Calculations on a near-interfacial Al atom occupying one Si site in a stack of SiO₂ on the polar planes of 4H-SiC (4H-SiC(0001) Si-face/SiO₂, interface no. 1, 3.2 Å on the semiconductor side) with HISS (remark: one site in one model; the same calculation in HSE06 missed its lab check) yield a thermodynamic transition level ε(0/-1) relative to the 4H-SiC valence band maximum of 0.21 eV.